PET-OMat-S (machine-learned potential) predicts that CGd<sub>3</sub> (No. 71) has a G<sub>H</sub> of 23.60 GPa, a polycrystalline Young's modulus (Hill) of 59.87 GPa, a VRH Poisson's ratio of 0.268, a polycrystalline longitudinal sound velocity of 3.126 km s⁻¹, a polycrystalline transverse sound velocity of 1.760 km s⁻¹ and an elastic-constant Debye temperature T<sub>D</sub> of 195.9 K.
rVV10 predicts that Pb2HgO2I2 (C2/m) has a G<sub>H</sub> of 14.33 GPa, a polycrystalline Young's modulus (Hill) of 37.92 GPa and a VRH Poisson's ratio of 0.324.
DFT-PBEsol gives AlAs<sub>2</sub>Bi<sub>2</sub>Ga<sub>3</sub> (No. 25) a G<sub>H</sub> of 26.86 GPa, a polycrystalline Young's modulus (Hill) of 68.91 GPa, a VRH Poisson's ratio of 0.283, a polycrystalline longitudinal sound velocity of 3.788 km s⁻¹, a polycrystalline transverse sound velocity of 2.085 km s⁻¹ and an elastic-constant Debye temperature T<sub>D</sub> of 230.6 K.
DFT-PBEsol gives GeSSe<sub>2</sub>Sn<sub>2</sub> (No. 8) a G<sub>H</sub> of 26.66 GPa, a polycrystalline Young's modulus (Hill) of 66.76 GPa, a highest Γ-point phonon frequency of the simulation cell of 218.1 cm⁻¹, a formation energy referenced to the P3m1 phases of Sn<sub>2</sub>GeSe<sub>3</sub> and Sn<sub>2</sub>GeS<sub>3</sub> of 4.482 meV/atom, a VRH Poisson's ratio of 0.252 and a polycrystalline longitudinal sound velocity of 3.738 km s⁻¹.
MACE-MPA-0 (machine-learned potential) gives Br<sub>5</sub>K<sub>2</sub>Sb (No. 5) a G<sub>H</sub> of 2.96 GPa, a polycrystalline Young's modulus (Hill) of 7.98 GPa, a VRH Poisson's ratio of 0.350, a polycrystalline longitudinal sound velocity of 2.159 km s⁻¹, a polycrystalline transverse sound velocity of 1.036 km s⁻¹ and an elastic-constant Debye temperature T<sub>D</sub> of 97.36 K.
PET-MAD-S 1.6 (machine-learned potential) predicts that AuC<sub>2</sub>Nb<sub>4</sub>Zn (No. 187) has a G<sub>H</sub> of 66.29 GPa, a polycrystalline Young's modulus (Hill) of 175.7 GPa, an elastic tensor component C<sub>11</sub> of 254.9 GPa, an elastic tensor component C<sub>12</sub> of 102.4 GPa, an elastic tensor component C<sub>13</sub> of 142.1 GPa and an elastic tensor component C<sub>33</sub> of 227.3 GPa.
MACE-MPA-0+D3(BJ) (machine-learned potential) gives YPSe4 (P-1) a G<sub>H</sub> of 10.87 GPa, a polycrystalline Young's modulus (Hill) of 27.98 GPa and a VRH Poisson's ratio of 0.287.
PET-OMat-S+D3(BJ) (machine-learned potential) predicts that BrILa<sub>2</sub>Pt<sub>2</sub> (No. 12) has a G<sub>H</sub> of 10.92 GPa, a polycrystalline Young's modulus (Hill) of 29.31 GPa, a highest Γ-point phonon frequency of the simulation cell of 171.4 cm⁻¹, a formation energy referenced to the P-3m1 phases of LaPtI and LaPtBr of 1.733 meV/atom and a VRH Poisson's ratio of 0.343.
GFN1-xTB (tight binding) gives Al<sub>2</sub>As<sub>2</sub>Ga<sub>2</sub>PSb (No. 42) a G<sub>H</sub> of 25.70 GPa, a polycrystalline Young's modulus (Hill) of 67.96 GPa, a highest Γ-point phonon frequency of the simulation cell of 389.3 cm⁻¹, a VRH Poisson's ratio of 0.322, a Vickers hardness H<sub>V</sub> from an empirical formula of 3.881 GPa and a polycrystalline longitudinal sound velocity of 4.722 km s⁻¹.
SevenNet-0+D3(BJ) (machine-learned potential) gives B<sub>2</sub>O<sub>5</sub>SrZn (No. 5) a G<sub>H</sub> of 28.29 GPa, a polycrystalline Young's modulus (Hill) of 73.41 GPa, a VRH Poisson's ratio of 0.297, a polycrystalline longitudinal sound velocity of 4.987 km s⁻¹, a polycrystalline transverse sound velocity of 2.678 km s⁻¹ and an elastic-constant Debye temperature T<sub>D</sub> of 389.9 K.
PET-OMAD-S (machine-learned potential) predicts that Sb2AlP2As (P-3m1) has a G<sub>H</sub> of 36.35 GPa, a polycrystalline Young's modulus (Hill) of 95.19 GPa, an elastic tensor component C<sub>11</sub> of 127.3 GPa, an elastic tensor component C<sub>12</sub> of 49.98 GPa, an elastic tensor component C<sub>13</sub> of 69.56 GPa and an elastic tensor component C<sub>33</sub> of 116.3 GPa.
MACE-MPA-0 (machine-learned potential) gives TaTiCN (Imm2) a G<sub>H</sub> of 100.2 GPa, a polycrystalline Young's modulus (Hill) of 270.5 GPa, a VRH Poisson's ratio of 0.349, a polycrystalline longitudinal sound velocity of 6.635 km s⁻¹, a polycrystalline transverse sound velocity of 3.194 km s⁻¹ and an elastic-constant Debye temperature T<sub>D</sub> of 484.1 K.
SevenNet-l3i5+D3(BJ) (machine-learned potential) predicts that O<sub>6</sub>TiZn<sub>2</sub>Zr (No. 146) has a G<sub>H</sub> of 62.78 GPa, a polycrystalline Young's modulus (Hill) of 169.0 GPa, an elastic tensor component C<sub>11</sub> of 290.2 GPa, an elastic tensor component C<sub>12</sub> of 160.9 GPa, an elastic tensor component C<sub>13</sub> of 130.4 GPa and an elastic tensor component C<sub>33</sub> of 235.8 GPa.
DFT-PBEsol predicts that InLuZn (No. 189) has a G<sub>H</sub> of 50.48 GPa, a polycrystalline Young's modulus (Hill) of 124.9 GPa, an elastic tensor component C<sub>11</sub> of 144.3 GPa, an elastic tensor component C<sub>12</sub> of 40.35 GPa, an elastic tensor component C<sub>13</sub> of 57.21 GPa and an elastic tensor component C<sub>33</sub> of 115.1 GPa.
DFT-PBEsol gives AlIn<sub>3</sub>PSb<sub>3</sub> (No. 38) a G<sub>H</sub> of 24.25 GPa, a polycrystalline Young's modulus (Hill) of 62.60 GPa, a VRH Poisson's ratio of 0.291, a Vickers hardness H<sub>V</sub> from an empirical formula of 3.661 GPa, a polycrystalline longitudinal sound velocity of 3.984 km s⁻¹ and a polycrystalline transverse sound velocity of 2.164 km s⁻¹.
PET-MAD-S 1.6 (machine-learned potential) predicts that AlAs<sub>2</sub>In<sub>5</sub>P<sub>4</sub> (No. 156) has a G<sub>H</sub> of 30.72 GPa, a polycrystalline Young's modulus (Hill) of 79.56 GPa, an elastic tensor component C<sub>11</sub> of 108.4 GPa, an elastic tensor component C<sub>12</sub> of 48.71 GPa, an elastic tensor component C<sub>13</sub> of 34.30 GPa and an elastic tensor component C<sub>33</sub> of 131.5 GPa.
PET-OMAD-S (machine-learned potential) predicts that Al<sub>3</sub>In<sub>2</sub>N<sub>3</sub>P<sub>2</sub> (No. 160) has a G<sub>H</sub> of 39.70 GPa, a polycrystalline Young's modulus (Hill) of 106.4 GPa, an elastic tensor component C<sub>11</sub> of 158.2 GPa, an elastic tensor component C<sub>12</sub> of 77.32 GPa, an elastic tensor component C<sub>13</sub> of 73.94 GPa and an elastic tensor component C<sub>33</sub> of 248.3 GPa.
PET-OMat-S (machine-learned potential) predicts that As<sub>2</sub>Ca<sub>2</sub>CdMgSb<sub>2</sub>Sr<sub>2</sub> (No. 8) has a G<sub>H</sub> of 22.29 GPa, a polycrystalline Young's modulus (Hill) of 55.48 GPa, a highest Γ-point phonon frequency of the simulation cell of 252.7 cm⁻¹, a formation energy referenced to the Cmc21 phases of SrCaMgAsSb and SrCaCdAsSb of 0.362 meV/atom, a VRH Poisson's ratio of 0.244 and a polycrystalline longitudinal sound velocity of 3.892 km s⁻¹.
MACE-MPA-0 (machine-learned potential) gives CaIrRh (Imma) a G<sub>H</sub> of 56.27 GPa, a polycrystalline Young's modulus (Hill) of 148.6 GPa, a VRH Poisson's ratio of 0.321, a polycrystalline longitudinal sound velocity of 4.575 km s⁻¹, a polycrystalline transverse sound velocity of 2.350 km s⁻¹ and an elastic-constant Debye temperature T<sub>D</sub> of 297.9 K.
DFT-PBEsol predicts that Au<sub>3</sub>Ca<sub>2</sub>Ga (No. 25) has a G<sub>H</sub> of 21.50 GPa, a polycrystalline Young's modulus (Hill) of 58.06 GPa, a VRH Poisson's ratio of 0.351, a polycrystalline longitudinal sound velocity of 3.133 km s⁻¹, a polycrystalline transverse sound velocity of 1.503 km s⁻¹ and an elastic-constant Debye temperature T<sub>D</sub> of 180.8 K.
DFT-PBEsol gives Li<sub>2</sub>Rb<sub>2</sub>SeTe (No. 74) a G<sub>H</sub> of 12.30 GPa, a polycrystalline Young's modulus (Hill) of 30.71 GPa, a highest Γ-point phonon frequency of the simulation cell of 340.3 cm⁻¹, a formation energy referenced to the P4/nmm phases of RbLiTe and RbLiSe of 10.81 meV/atom, a VRH Poisson's ratio of 0.248 and a polycrystalline longitudinal sound velocity of 3.118 km s⁻¹.
MACE-MPA-0 (machine-learned potential) gives Ir<sub>2</sub>Li (No. 227) a G<sub>H</sub> of 41.09 GPa, a polycrystalline Young's modulus (Hill) of 111.2 GPa, an elastic tensor component C<sub>11</sub> of 164.0 GPa, an elastic tensor component C<sub>12</sub> of 107.9 GPa, an elastic tensor component C<sub>44</sub> of 53.03 GPa and a VRH Poisson's ratio of 0.354.
DFT-PBEsol predicts that Na4Br2IClF4 (Amm2) has a G<sub>H</sub> of 11.67 GPa, a polycrystalline Young's modulus (Hill) of 29.26 GPa, a VRH Poisson's ratio of 0.254, a polycrystalline longitudinal sound velocity of 3.249 km s⁻¹ and a polycrystalline transverse sound velocity of 1.865 km s⁻¹.
SevenNet-l3i5 (machine-learned potential) predicts that CN<sub>3</sub>NbTi<sub>3</sub> (No. 123) has a G<sub>H</sub> of 142.2 GPa, a polycrystalline Young's modulus (Hill) of 364.7 GPa, an elastic tensor component C<sub>11</sub> of 532.1 GPa, an elastic tensor component C<sub>12</sub> of 170.9 GPa, an elastic tensor component C<sub>13</sub> of 147.2 GPa and an elastic tensor component C<sub>33</sub> of 519.8 GPa.
PET-OMat-S (machine-learned potential) gives BaLa (No. 164) a G<sub>H</sub> of 6.28 GPa, a polycrystalline Young's modulus (Hill) of 16.51 GPa, an elastic tensor component C<sub>11</sub> of 24.80 GPa, an elastic tensor component C<sub>12</sub> of 12.96 GPa, an elastic tensor component C<sub>13</sub> of 6.84 GPa and an elastic tensor component C<sub>33</sub> of 30.92 GPa.
SevenNet-0 (machine-learned potential) gives BaHfSb<sub>2</sub> (No. 166) a G<sub>H</sub> of 15.58 GPa, a polycrystalline Young's modulus (Hill) of 42.35 GPa, an elastic tensor component C<sub>11</sub> of 67.55 GPa, an elastic tensor component C<sub>12</sub> of 33.59 GPa, an elastic tensor component C<sub>13</sub> of 45.17 GPa and an elastic tensor component C<sub>33</sub> of 72.66 GPa.
PET-MAD-S 1.6 (machine-learned potential) gives Bi<sub>2</sub>BrIMg<sub>2</sub>S<sub>4</sub> (No. 8) a G<sub>H</sub> of 23.59 GPa, a polycrystalline Young's modulus (Hill) of 58.17 GPa, a highest Γ-point phonon frequency of the simulation cell of 302.1 cm⁻¹, a formation energy referenced to the C2/m phases of MgBiS<sub>2</sub>Br and MgBiS<sub>2</sub>I of -2.473 meV/atom, a VRH Poisson's ratio of 0.233 and a polycrystalline longitudinal sound velocity of 3.574 km s⁻¹.
MACE-MPA-0 (machine-learned potential) gives Cd<sub>9</sub>InSb<sub>2</sub> (No. 164) a G<sub>H</sub> of 4.66 GPa, a polycrystalline Young's modulus (Hill) of 13.34 GPa, an elastic tensor component C<sub>11</sub> of 31.64 GPa, an elastic tensor component C<sub>12</sub> of 28.66 GPa, an elastic tensor component C<sub>13</sub> of 40.11 GPa and an elastic tensor component C<sub>33</sub> of 68.51 GPa.
PET-MAD-S 1.6 (machine-learned potential) gives In<sub>3</sub>Ru<sub>2</sub>Sc<sub>3</sub> (No. 189) a G<sub>H</sub> of 41.47 GPa, a polycrystalline Young's modulus (Hill) of 108.0 GPa, an elastic tensor component C<sub>11</sub> of 160.6 GPa, an elastic tensor component C<sub>12</sub> of 73.84 GPa, an elastic tensor component C<sub>13</sub> of 61.08 GPa and an elastic tensor component C<sub>33</sub> of 118.5 GPa.
PET-MAD-S 1.6 (machine-learned potential) predicts that IInO<sub>6</sub>Ra (No. 149) has a G<sub>H</sub> of 39.07 GPa, a polycrystalline Young's modulus (Hill) of 101.0 GPa, an elastic tensor component C<sub>11</sub> of 171.6 GPa, an elastic tensor component C<sub>12</sub> of 86.50 GPa, an elastic tensor component C<sub>13</sub> of 48.13 GPa and an elastic tensor component C<sub>33</sub> of 86.97 GPa.
vdW-DF2 gives BaSrSn (F-43m) a G<sub>H</sub> of 11.17 GPa, a polycrystalline Young's modulus (Hill) of 28.45 GPa, an elastic tensor component C<sub>11</sub> of 42.08 GPa, an elastic tensor component C<sub>12</sub> of 10.37 GPa and an elastic tensor component C<sub>44</sub> of 8.81 GPa.
PET-OMat-S (machine-learned potential) predicts that ZrAu4 (I4/m) has a G<sub>H</sub> of 37.12 GPa, a polycrystalline Young's modulus (Hill) of 102.4 GPa, an elastic tensor component C<sub>11</sub> of 172.9 GPa, an elastic tensor component C<sub>12</sub> of 125.1 GPa, an elastic tensor component C<sub>13</sub> of 125.8 GPa and an elastic tensor component C<sub>33</sub> of 176.3 GPa.